DFT results

gaseous BMe2(PH3), name: dimethyl(phosphine)boron; ωB97M-V//ωB97X-D3(BJ); B 2p component of the MO emptied upon vertical ionization: 46 %; H 1s component of the MO emptied upon vertical ionization: 31 %; P 3p component of the MO emptied upon vertical ionization: 10 %; fraction of the vertically ionized orbital outside the occupied free-atom shells: 11 %; r.m.s. radius of the orbital that loses an electron on vertical ionisation: 1.9 Å